Calculated properties

Crystal & Space group & Functional & Result \\
\hline
Ca2MgSe3 & Immm & HSE06+BSE & R at 589 nm 19.52 %; n(589 nm) 2.583 \\
P3O4Br & P4/mmm & DFT (r2SCAN) & R at 589 nm 35.80 %; n(589 nm) 3.747; extinction coefficient at 589 nm 0.901; n(193 nm) 1.983; extinction coefficient at 193 nm 2.022 \\